DFT results

compound	system	functional	remark	result
otherwise clean Si(001)-2×1, with one P atom just under the site	reaction BH2* → BH* + H* (decomposition of an adsorbed fragment; the group's H moves to a surface Si atom that is three or more bonds from its site, and its B atom bonds to a surface Si atom that is two bonds from its site) at the two atoms of one dimer (Si-BH2 and Si-H), 2.36 nm² cell	RPBE//r2SCAN+rVV10	not checked against measurements; the surface rearranged as it relaxed	reaction energy 0.14 eV; reaction energy to the product at the most stable site found -0.29 eV
reaction IrO(cod)* → IrO* + cod* on Ir(211)	cod: 1,5-cyclooctadiene	r2SCAN+rVV10//rev-vdW-DF2	this method puts whole depositions too far uphill	reaction energy at infinite separation of the adsorbed species -0.63 eV
reaction Mo((CH3)3CN)2(CH3NCH2)(N(CH3)2)* → Mo((CH3)3CN)2(N(CH3)2)* + CH3NCH2* on Mo(321)	-	r2SCAN+rVV10//rev-vdW-DF2	this method puts whole depositions too far uphill	reaction energy at infinite separation of the adsorbed species -1.46 eV
amorphous MoO3, OH coverage 4.1 nm⁻² (native MoOx model)	reaction C3H9OSi* + H2O → C3H10OSi + OH* at a full inhibitor layer of (dimethylamino)trimethylsilane (bound by SiMe3(NMe2) + H* → SiC3H9* + C2H7N; 2.7 per nm²), lateral cell area: 1.46 nm²	ωB97M-V//r2SCAN+rVV10	r2SCAN+rVV10 missed its lab check on layers' densities and losses; one patch of a glass that a learned potential made	reaction energy from the separated reactants to the adsorbed products -0.01 eV; ΔE, separated reactants → separated products 0.79 eV; desorption energy E_des of the gas-phase product 0.80 eV
clean Ru(0001) surface	reaction Ru(dmbd)(CO)3 → Ru(dmbd)(CO)2* + CO* (Ru(dmbd)(CO)3 = tricarbonyl(2,3-dimethylbutadiene)ruthenium) at a full inhibitor layer of aniline (bound by aniline → C6H6N* + ½ H2; 1.9 per nm²), less one molecule per cell,, lateral cell area: 1.57 nm²	rev-vdW-DF2//r2SCAN+rVV10	not checked against measurements	reaction energy from the separated reactants to the adsorbed products -4.16 eV
the reaction CH2NH* → CH2* + NH* on W(110)	-	RPBE//rev-vdW-DF2	not checked against measurements	reaction energy at infinite separation of the adsorbed species -1.10 eV
amorphous SiO2 with 4.1 OH per nm²	reaction O-H* + Ru(EtCp)2 → O-Ru(EtCp)* + EtCpH (Ru(EtCp)2 = bis(ethylcyclopentadienyl)ruthenium) at a full inhibitor layer of butyl(dimethylamino)dimethylsilane (bound by SiMe2(nBu)(NMe2) + H* → SiC6H15* + C2H7N; 2.1 per nm²), 1.45 nm² cell	r2SCAN+rVV10	not checked against measurements; one patch of a glass that a learned potential made; the separated products may be too high; the slab has a lower form	ΔE, separated reactants → separated products 2.33 eV
SiH2I* → SiH2* + I* on the Si-terminated tetragonal MoSi2(112) surface	-	rev-vdW-DF2	not checked against measurements	reaction energy at infinite separation of the adsorbed species -0.49 eV
reaction cod* → cyclo[CH2CH2CHCHCH2CHCHCH]* + H* on Rh(111)	cod: 1,5-cyclooctadiene	rev-vdW-DF2	not checked against measurements	reaction energy at infinite separation of the adsorbed species -0.63 eV
clean AlAs(110)	reaction Ga(CH3)3(g) → Ga(CH3)2* + CH3* (dissociative adsorption; Ga(CH3)2 goes to the As atom and CH3 to the Al atom) at two bonded surface atoms (bare Al and bare As), 1.36 nm² cell	r2SCAN+rVV10	not checked against measurements	reaction energy ΔE, separated reactants → product -1.66 eV
H-elimination step SiHOCH(CH2N(CH3)2)(CH3)(ad) → SiOCH(CH2N(CH3)2)(CH3)(ad) + H(ad) on Cu(111)	-	RPBE//rev-vdW-DF2	not checked against measurements	reaction energy at infinite separation of the adsorbed species 0.09 eV
amorphous HfO2 with 6.7 OH per nm²	reaction Hf(NMe2)4 → HfC8H24N4(H)* (in which the surface's O-H bond parts, with what it took from the surface in brackets; Hf(NMe2)4 = tetrakis(dimethylamido)hafnium) at a full inhibitor layer of methanesulfonic acid (bound by MeSO3H + OH* → CH3SO3* + H2O; 4.2 per nm²), less one molecule per cell,, 1.19 nm² cell	HSE06-D3(BJ)//r2SCAN+rVV10	not checked against measurements; one patch of a glass that a learned potential made; the reference layer relaxed to a lower form	reaction energy from the separated reactants to the adsorbed products -1.22 eV